Calculated properties

* Ti₂CdI₄ (C2/m): DFT-PBEsol average distance from the I site to its 3 nearest neighbors 2.815 Å